Calculated properties

Q: What does r²SCAN+rVV10 give for hafnium disulfide in P-3m1 (1T, (0001)[2-1-10] shear, other stresses relaxed) (remark: the indices depend on the axes' setting, which may be turned 180° about c from the usual one)?
A: The length of the most stretched Hf–S bond at 0% shear strain is 2.540 angstrom, the length of the most stretched Hf–S bond at 1.4% shear strain is 2.540 angstrom, the length of the most stretched Hf–S bond at 3.5% shear strain is 2.541 angstrom, the length of the most stretched Hf–S bond at 5.2% shear strain is 2.541 angstrom, the length of the most stretched Hf–S bond at 6.1% shear strain is 2.541 angstrom and the length of the most stretched Hf–S bond at 7% shear strain is 2.541 angstrom.